DFT results

r2SCAN+rVV10 run on C15H17N3O2S (P-1) finished: effective mass of electrons (20° from the normal to the a–c plane) = 1.1 m_e, me* (6° from a*) = 2.8 m_e, electron m* at 19° relative to the c axis = 3.5 m_e
r2SCAN run on tetragonal TiNi₉Zn₂ (P4/mmm, No. 123) finished: Vzz(Ti) = 0.14 ×10²¹ V/m², electric field gradient asymmetry η at the titanium nucleus = 0.00, magnitude of CQ(Ti) = 0.838 MHz, frequency of the uppermost Ti NQR line = 0.180 MHz, Vzz(Zn) = 0.19 ×10²¹ V/m², electric field gradient asymmetry η at the zinc nucleus = 0.00
r2SCAN run on tetragonal CaMgPt₂Al (I4̄m2, No. 119) finished: reflectance (λ = 450 nm) = 47 %, reflectance (λ = 550 nm) = 59 %, reflectance (λ = 633 nm) = 59 %, reflectance (λ = 650 nm) = 62 %
r2SCAN run on Pb2TiO(SeO3)2ClF (P21) finished: ΔE_hull = 0.0 meV atom⁻¹, cohesive energy (E_coh) = 4.40 eV/atom, crystal density = 5.79 g/cm³, ΔHf (incl. SOC) = -1.676 eV/atom [lab value: density = 5.867 g/cm³ (monoclinic, calculated from X-ray cell)]